formula	system	method	remark	O K-edge absorption cross section at the 1st of 4 peaks [Mb]	σ_peak (O K-edge, 2nd of 4 peaks) [Mb]	absolute height of the 3rd of 4 oxygen K-edge absorption peaks [Mb]	O K-edge XAS peak cross-section (peak 4 of 4) [Mb]
amorphous In-Ga oxide (In:Ga = 3:1)	O atom (neighbours In at 2.08 Å (which has 5 O), In at 2.12 Å (5 O), In at 2.12 Å (5 O); 2.68 Å from the defect) at an O vacancy (charge +2; the missing O was bonded to 3 In; nearest metals In at 2.4 Å, In at 2.6 Å, In at 2.8 Å, In at 2.8 Å and Ga at 2.9 Å), 1 eV broadening, energy scale calibrated to ZnO's measured peak	LAK with a full core hole on r2SCAN geometries	not checked against measurements; a learned potential made the glass	0.93	0.63	0.58	0.40